Calculated properties

SnGeS₂ (space group R3m) / r2SCAN / modulus of elasticity in shear 8 GPa / Young's modulus (Y) 22 GPa
DyRhGa₅ (space group P4/mmm) / r2SCAN / modulus of elasticity in shear 53 GPa / Young's modulus (Y) 134 GPa
CdSb2Se2S2 (space group R-3m) / r²SCAN+D4 / modulus of elasticity in shear 20 GPa / Young's modulus (Y) 52 GPa
barium zinc oxide (space group Pbca) / r²SCAN+rVV10 / modulus of elasticity in shear 28 GPa / Young's modulus (Y) 75 GPa
K₈SnSb₄ (space group Fd-3m) / r2SCAN / modulus of elasticity in shear 8 GPa / Young's modulus (Y) 21 GPa
In₈Hf₂O₁₅ (space group C2/c) / r2SCAN / modulus of elasticity in shear 55 GPa / Young's modulus (Y) 148 GPa
YCu2Si2 (space group I4/mmm) / PBEsol / modulus of elasticity in shear 80 GPa / Young's modulus (Y) 198 GPa
MoHS (space group R3m) / r2SCAN / modulus of elasticity in shear 24 GPa / Young's modulus (Y) 62 GPa